Calculated properties

- hexagonal Mn6BGe2 [P-62m], +0.5% [11-20] uniaxial strain: SevenNet-l3i5 (machine-learned potential) (remark: doubtful: it relaxed to a cell whose proportions differ from the given one's by over 8%) V/N 11.4 Å³/atom